[DFT-LDA] Nb2CO (space group P-6m2), (11-20) surface, 7.5 Å film (remark: doubtful: it includes the strain energy of another functional's geometry): surface energy per unit area = 3.0 J/m2
[HSE06@PBE] CsRbSCl₆ (space group No. 216), Se incorporated on the S sublattice, 1 out of 4: calculated largest spacing between adjacent energy levels near the Fermi level = 3.092 eV, calculated gap between the highest occupied and lowest unoccupied levels = 3.092 eV